At the r2SCAN with the RPA's correction level, a neutral vacant zinc site (VZn) in ZnIn₂SnP₄ (I4̄2m) shows a formation energy of a neutral Zn vacancy including the random phase approximation correction of 3.52 eV.